DFT results

[r2SCAN+D3(BJ)] stibnite (antimony sulfide), atomically thin sheet, 1-layer-thick film: average electron effective mass = 0.22 m_0
[r2SCAN+SOC] Sr3CaRh2Ag2N2 (Fmmm): N(E) within ~0.4 eV of EF = 0.376 states/eV per atom, energy relative to the composition-weighted average of Ca2RhAgN and Sr2RhAgN in their P4/mmm forms = 11.29 meV atom⁻¹
[PBEsol] cubic CmO2 (Fm-3m, cubic), In substitutional on Cm (In_Cm), substituted fraction x = 1/8 (remark: doubtful): N(E) within ~0.4 eV of EF = 0.610 states/eV per atom, spin polarization P close to the Fermi level = 99.99 %
[r2SCAN] hexagonal Sc4C2SSe (P-6m2, hexagonal), N substitutional on C (N_C), substituted fraction x = 1/8: substitutional energy = -2.44 eV
[SevenNet-l3i5 (machine-learned potential)] rhombohedral YRh4Ga2Al (R-3m, rhombohedral), neutral Rh on the Ga site (Rh_Ga), pure-element reservoirs, 32-atom supercell: defect formation enthalpy ΔHf = 1.51 eV
[HSE12] hexagonal bismuth selenobromide (P63mc, hexagonal): calculated E_gap = 2.16 eV; vs experiment: BiSeBr (Pnma): optical gap = 1.54 eV (light polarised E perpendicular to c)
[PBEsol] Hf5TaC2 (P3m1): N(E) within ~0.4 eV of EF = 0.766 states/eV per atom
[HISS] rhombohedral Sc4IrCu2Al (R-3m, rhombohedral), Pd substitutional on Cu (Pd_Cu), substituted fraction x = 1/8: N(E) within ~0.4 eV of EF = 0.446 states/eV per atom